crystal; symmetry; method; result
orthorhombic LaPdIn2; #63; DFT-r2SCAN; "abs(C_Q) for In 149 MHz; highest-frequency In NQR line 24.9 MHz"
rhombohedral CuZnAl2; #166; DFT-r2SCAN; "abs(C_Q) for Zn 12.7 MHz; highest-frequency Zn NQR line 3.80 MHz; Al-site V_zz -1.00 ×10²¹ V/m²; asymmetry parameter of the electric field gradient at Al 0.00; abs(C_Q) for Al 3.54 MHz; highest-frequency Al NQR line 1.06 MHz"
monoclinic BiMnTeO6; #14; r2SCAN+U; "abs(C_Q) for Mn 30.1 MHz; highest-frequency Mn NQR line 8.43 MHz; Te-site V_zz 5.46 ×10²¹ V/m²; asymmetry parameter of the electric field gradient at Te 0.27"
Sc2RuAl4Ge2; I4/mmm; DFT-r2SCAN; "abs(C_Q) for Ru 13.2 MHz; highest-frequency Ru NQR line 3.95 MHz; Al-site V_zz 3.77 ×10²¹ V/m²; asymmetry parameter of the electric field gradient at Al 1; abs(C_Q) for Al 13.4 MHz; highest-frequency Al NQR line 3.54 MHz"
triclinic CaEuP2O7; #2; DFT-r2SCAN; "abs(C_Q) for Eu 224 MHz; highest-frequency Eu NQR line 61.0 MHz"
tetragonal BaCuAgAs2; #119; DFT-r2SCAN; "abs(C_Q) for Cu 0.977 MHz; highest-frequency Cu NQR line 0.489 MHz; Ag-site V_zz 0.30 ×10²¹ V/m²; asymmetry parameter of the electric field gradient at Ag 0.00; As-site V_zz 22.2 ×10²¹ V/m²; asymmetry parameter of the electric field gradient at As 0.06"
tetragonal Pt7InGe2; #139; DFT-r2SCAN; "abs(C_Q) for Ge 3.47 MHz; highest-frequency Ge NQR line 0.578 MHz"
rhombohedral NbVC2; #166; DFT-r2SCAN; "abs(C_Q) for V 0.936 MHz; highest-frequency V NQR line 0.200 MHz; C-site V_zz 0.09 ×10²¹ V/m²; asymmetry parameter of the electric field gradient at C 0.10"
orthorhombic Cs2SrBr4; #64; r2SCAN+rVV10; "abs(C_Q) for Sr 17.8 MHz; highest-frequency Sr NQR line 2.92 MHz"
BaCu2In5; Immm; DFT-r2SCAN; "abs(C_Q) for Cu 4.51 MHz; highest-frequency Cu NQR line 2.27 MHz"
trigonal BiCrTeO6; #163; r2SCAN+U; "abs(C_Q) for Cr 3.16 MHz; highest-frequency Cr NQR line 1.58 MHz; Te-site V_zz 3.82 ×10²¹ V/m²; asymmetry parameter of the electric field gradient at Te 0.03; O-site V_zz 9.89 ×10²¹ V/m²; asymmetry parameter of the electric field gradient at O 0.86"
monoclinic Cs3RbK2Cl6; #12; r2SCAN+rVV10; "abs(C_Q) for K 0.778 MHz; highest-frequency K NQR line 0.390 MHz"
monoclinic Ca2Ni2Ir; #15; DFT-r2SCAN; "abs(C_Q) for Ni 13.2 MHz; highest-frequency Ni NQR line 6.62 MHz"
LaMnB4; Pbam; DFT-r2SCAN; "abs(C_Q) for Mn 33.8 MHz; highest-frequency Mn NQR line 9.77 MHz"
triclinic C16H12BrNO2; #2; r2SCAN+rVV10; "abs(C_Q) for Br 616 MHz; highest-frequency Br NQR line 308 MHz"
monoclinic CuMgScS3; #11; DFT-r2SCAN; "abs(C_Q) for Mg 4.01 MHz; highest-frequency Mg NQR line 1.13 MHz; Sc-site V_zz 0.61 ×10²¹ V/m²; asymmetry parameter of the electric field gradient at Sc 0.07; abs(C_Q) for Sc 3.24 MHz; highest-frequency Sc NQR line 0.695 MHz"
LaVSe4; P-1; r2SCAN+rVV10; "abs(C_Q) for V 3.11 MHz; highest-frequency V NQR line 0.653 MHz"
hexagonal LaAuGe; #187; DFT-r2SCAN; "abs(C_Q) for Ge 26.6 MHz; highest-frequency Ge NQR line 4.43 MHz"
KNaMg2Si4O10F2; C2/m; DFT-r2SCAN; "abs(C_Q) for Na 1.56 MHz; highest-frequency Na NQR line 0.780 MHz; Mg-site V_zz -0.36 ×10²¹ V/m²; asymmetry parameter of the electric field gradient at Mg 0.01; abs(C_Q) for Mg 1.74 MHz; highest-frequency Mg NQR line 0.522 MHz"
MgTi2O2(PO4)2; P21/c; DFT-r2SCAN; "abs(C_Q) for Ti 30.8 MHz; highest-frequency Ti NQR line 6.42 MHz; P-site V_zz 0.58 ×10²¹ V/m²; asymmetry parameter of the electric field gradient at P 0.74"
RbV3F9; P6/mmm; r2SCAN+U; "abs(C_Q) for V 6.38 MHz; highest-frequency V NQR line 1.35 MHz"
tetragonal ordered KCaSb0.5P0.5; #99; r2SCAN+rVV10; "abs(C_Q) for Sb 96.5 MHz; highest-frequency Sb NQR line 29.0 MHz; P-site V_zz 0.88 ×10²¹ V/m²; asymmetry parameter of the electric field gradient at P 0.00"
hexagonal Ti10Ga3Sb3; #189; DFT-r2SCAN; "abs(C_Q) for Sb 142 MHz; highest-frequency Sb NQR line 37.8 MHz"
rhombohedral SbS24I3; #160; r2SCAN+rVV10; "abs(C_Q) for I 1152 MHz; highest-frequency I NQR line 345 MHz"